DFT results

When AgC₂N₃ [Cmcm] (-1% uniaxial strain parallel to [001]) is calculated with r²SCAN, the unit-cell parameter b is 6.088 Å, the c is 15.94 Å, the D_calc is 3.362 g/cc, the mean nearest-neighbour (NN) spacing is 1.334 Å, the minimum first-shell distance around Ag is 2.055 Å and the largest Ag–ligand distance in the first coordination shell is 2.055 Å.